First-principles data

- monoclinic HfO<sub>2</sub> (P2<sub>1</sub>/c), H–In defect pair (H<sub>i</sub>–In<sub>Hf</sub>), charge +1, spin 1/2, about C1 symmetry, nucleus: O with 2 Hf at 2.07 to 2.11 Å and 1 O at 2.32 Å, with the most spin: PBEsol on HSE06 geometries isotropic hyperfine parameter a for ¹⁷O -27.7 MHz, axial component of the ¹⁷O hyperfine tensor, (A∥ − A<sub>iso</sub>)/2 -73.0 MHz, ¹⁷O quadrupole coupling constant -8.40 MHz, site spin magnetisation (Voronoi-cell integration) 0.481 electrons
- θ-Al2O3 (C2/m), Mg on Al's site next to a vacancy of O, charge 0, spin 1/2, on the O site with 3 Al at a mean 1.83 Å and the Al site with 6 O at a mean 1.93 Å, about C1 symmetry, nucleus: O with 3 Al at 1.74 to 1.89 Å, 1.74 Å from the atom with the most spin, the higher in isotropic coupling's size of 2 such: DD-PBE0 on HSE06 geometries (remark: this charge is never the stable one) isotropic hyperfine parameter a for ¹⁷O -33.2 MHz, axial component of the ¹⁷O hyperfine tensor, (A∥ − A<sub>iso</sub>)/2 -6.55 MHz, ¹⁷O quadrupole coupling constant 4.04 MHz, site spin magnetisation (Voronoi-cell integration) 0.041 electrons
- hexagonal La2O3 (P-3m1), Bi on La's site, charge +1, spin 1/2, about C3v symmetry, nucleus: O with 1 Bi at 2.14 Å and 3 La at 2.42 to 2.43 Å, 2.75 Å from the atom with the most spin: DD-PBE0 on HSE06 geometries (remark: this charge is never the stable one) isotropic hyperfine parameter a for ¹⁷O 5.03 MHz, axial component of the ¹⁷O hyperfine tensor, (A∥ − A<sub>iso</sub>)/2 -0.95 MHz, ¹⁷O quadrupole coupling constant -3.82 MHz, site spin magnetisation (Voronoi-cell integration) 0.000 electrons
- MgO (Fm-3m), S on O's site, charge +3, spin 1/2, about C1 symmetry, nucleus: O with 1 S at 1.69 Å and 4 Mg at 2.08 to 2.30 Å, 1.69 Å from the atom with the most spin: r2SCAN on HSE06 geometries (remark: this charge is never the stable one; in a test radical the isotropic part was over 25% off the all-electron value) isotropic hyperfine parameter a for ¹⁷O -0.19 MHz, axial component of the ¹⁷O hyperfine tensor, (A∥ − A<sub>iso</sub>)/2 -4.69 MHz
- beta-Ga<sub>2</sub>O<sub>3</sub> (C2/m), Mg–Fe defect pair (Mg<sub>Ga</sub>–Fe<sub>Ga</sub>), charge 0, spin 2, on the Ga site with 6 O at a mean 2.00 Å and the Ga site with 6 O at a mean 2.00 Å, about C1 symmetry, nucleus: O with 3 Ga at 1.86 to 2.07 Å and 1 Fe at 2.10 Å, 2.1 Å from the atom with the most spin: DD-PBE0 on HSE06 geometries isotropic hyperfine parameter a for ¹⁷O -13.3 MHz, axial component of the ¹⁷O hyperfine tensor, (A∥ − A<sub>iso</sub>)/2 -4.42 MHz, ¹⁷O quadrupole coupling constant -2.52 MHz, site spin magnetisation (Voronoi-cell integration) 0.095 electrons
- B4 OZn, vacancy–Ag defect pair (V<sub>Zn</sub>–Ag<sub>Zn</sub>), charge -2, spin 1/2, about Cs symmetry, nucleus: O with 2 Zn at 1.89 Å and 1 Ag at 1.97 Å, 1.97 Å from the atom with the most spin: PBEsol on HSE06 geometries isotropic hyperfine parameter a for ¹⁷O -11.0 MHz, axial component of the ¹⁷O hyperfine tensor, (A∥ − A<sub>iso</sub>)/2 -33.4 MHz, site spin magnetisation (Voronoi-cell integration) 0.216 electrons
- alpha-quartz SiO2 (P3221), Ge on Si's site next to interstitial Na, charge 0, spin 1/2, about C1 symmetry, nucleus: O with 2 Si at 1.61 Å, 3.63 Å from the atom with the most spin: PBEsol on HSE06 geometries (remark: this charge is never the stable one) isotropic hyperfine parameter a for ¹⁷O -7.63 MHz, axial component of the ¹⁷O hyperfine tensor, (A∥ − A<sub>iso</sub>)/2 -0.82 MHz, ¹⁷O quadrupole coupling constant -5.19 MHz, site spin magnetisation (Voronoi-cell integration) 0.019 electrons
- monoclinic ZrO2 (P21/c), F on O's site next to Ga on Zr's site, charge +1, spin 1/2, on the O site with 3 Zr at a mean 2.09 Å, about C1 symmetry, nucleus: O with 1 Ga at 2.12 Å and 2 Zr at 2.30 to 2.33 Å, with the most spin: r2SCAN on HSE06 geometries (remark: a lower, rearranged state exists; in a test radical the isotropic part was over 25% off the all-electron value) isotropic hyperfine parameter a for ¹⁷O -96.8 MHz, axial component of the ¹⁷O hyperfine tensor, (A∥ − A<sub>iso</sub>)/2 -119 MHz
- HfO<sub>4</sub>Zr (Pc), H–Y defect pair (H<sub>i</sub>–Y<sub>Zr</sub>), polar orthorhombic phase, Hf and Zr in alternate (001) planes, charge +1, spin 1/2, about C1 symmetry, nucleus: O with 2 Hf at 2.10 to 2.15 Å, 1 O at 2.34 Å and 1 Y at 2.40 Å, with the most spin: HSE06 (remark: a lower, rearranged state exists) isotropic hyperfine parameter a for ¹⁷O -52.1 MHz, axial component of the ¹⁷O hyperfine tensor, (A∥ − A<sub>iso</sub>)/2 -95.2 MHz, ¹⁷O quadrupole coupling constant -10.3 MHz, η<sub>Q</sub> 0.14, site spin magnetisation (Voronoi-cell integration) 0.610 electrons, spin-up minus spin-down s occupation in the atom's PAW sphere 0.011 electrons
- c-In<sub>2</sub>O<sub>3</sub>, Cr on the In site (Cr<sub>In</sub>), charge +2, spin 1/2, on the In site with 6 O at a mean 2.19 Å, about C2 symmetry, nucleus: O with 1 Cr at 1.82 Å and 3 In at 2.32 to 2.36 Å, 1.82 Å from the atom with the most spin, mean of 2 alike: DD-PBE0 on HSE06 geometries isotropic hyperfine parameter a for ¹⁷O -0.24 MHz, axial component of the ¹⁷O hyperfine tensor, (A∥ − A<sub>iso</sub>)/2 -8.88 MHz, site spin magnetisation (Voronoi-cell integration) 0.017 electrons
- α-quartz GeO2 (P3121), S on O's site, charge +1, spin 1/2, about C1 symmetry, nucleus: O with 2 Ge at 1.75 to 1.76 Å, 2.94 Å from the atom with the most spin: PBEsol on HSE06 geometries (remark: a lower, rearranged state exists) isotropic hyperfine parameter a for ¹⁷O -21.6 MHz, axial component of the ¹⁷O hyperfine tensor, (A∥ − A<sub>iso</sub>)/2 -8.54 MHz, ¹⁷O quadrupole coupling constant -6.85 MHz, site spin magnetisation (Voronoi-cell integration) 0.058 electrons
- O<sub>4</sub>SiZr (I4<sub>1</sub>/amd), F on the O site (F<sub>O</sub>), charge 0, spin 1/2, about Cs symmetry, nucleus: O with 1 Si at 1.62 Å and 2 Zr at 2.12 to 2.19 Å, 2.12 Å from the atom with the most spin: HSE06 (remark: this charge is never the stable one) isotropic hyperfine parameter a for ¹⁷O 4.68 MHz, axial component of the ¹⁷O hyperfine tensor, (A∥ − A<sub>iso</sub>)/2 -1.66 MHz, ¹⁷O quadrupole coupling constant -2.43 MHz, η<sub>Q</sub> 0.71, site spin magnetisation (Voronoi-cell integration) 0.035 electrons, spin-up minus spin-down s occupation in the atom's PAW sphere -0.001 electrons
- rutile O<sub>2</sub>Sn (P4<sub>2</sub>/mnm), Ni on the Sn site (Ni<sub>Sn</sub>), charge +1, spin 1/2, about C2v symmetry, nucleus: O with 1 Ni at 1.93 Å and 2 Sn at 2.30 Å, with the most spin: r2SCAN on HSE06 geometries (remark: in a test radical the isotropic part was over 25% off the all-electron value) isotropic hyperfine parameter a for ¹⁷O -81.1 MHz, axial component of the ¹⁷O hyperfine tensor, (A∥ − A<sub>iso</sub>)/2 -97.2 MHz
- bixbyite O<sub>3</sub>Y<sub>2</sub>, Ni on the Y site (Ni<sub>Y</sub>), charge -2, spin 1/2, on the Y site with 6 O at a mean 2.28 Å, about C1 symmetry, nucleus: O with 3 Y at 2.16 to 2.22 Å, 2.95 Å from the atom with the most spin: r2SCAN on HSE06 geometries (remark: in a test radical the isotropic part was over 25% off the all-electron value) isotropic hyperfine parameter a for ¹⁷O -6.27 MHz, axial component of the ¹⁷O hyperfine tensor, (A∥ − A<sub>iso</sub>)/2 -2.52 MHz
- zircon-type HfO<sub>4</sub>Si, H–Y defect pair (H<sub>i</sub>–Y<sub>Hf</sub>), charge -1, spin 1/2, about C1 symmetry, nucleus: O with 1 Si at 1.62 Å, 1 Hf at 2.14 Å and 1 Y at 2.25 Å, 1.99 Å from the atom with the most spin: HSE06 (remark: this charge is never the stable one) isotropic hyperfine parameter a for ¹⁷O -56.5 MHz, axial component of the ¹⁷O hyperfine tensor, (A∥ − A<sub>iso</sub>)/2 -12.3 MHz, ¹⁷O quadrupole coupling constant -2.87 MHz, η<sub>Q</sub> 0.52, site spin magnetisation (Voronoi-cell integration) 0.070 electrons, spin-up minus spin-down s occupation in the atom's PAW sphere 0.007 electrons
- antiferrodistortive O<sub>3</sub>SrTi, Cr on the Ti site (Cr<sub>Ti</sub>), charge 0, spin 1, about C1 symmetry, nucleus: O with 1 Ti at 1.90 Å, 1 Cr at 1.99 Å and 3 Sr at 2.68 to 2.77 Å, 1.99 Å from the atom with the most spin: DD-PBE0 on HSE06 geometries (remark: some of the distortion may be the host's own) isotropic hyperfine parameter a for ¹⁷O 1.70 MHz, axial component of the ¹⁷O hyperfine tensor, (A∥ − A<sub>iso</sub>)/2 -1.75 MHz, ¹⁷O quadrupole coupling constant -2.32 MHz, site spin magnetisation (Voronoi-cell integration) 0.002 electrons